β-CSi, Sn on the C site, 1 × 10^20 defects per cm^3, each with charge +2 and 2 unpaired electrons, no phonon scattering by free carriers by r²SCAN + T-matrix and Boltzmann transport (remark: this method missed its lab check on dopants that give free carriers; leaves out scattering by the defect's spin or reorientation; may not be converged in the phonon mesh; rough, as its electronic state depends on the k-points) → phonon thermal conductivity at 300 K with the defect's mass mismatch but unchanged force constants 195 W/m·K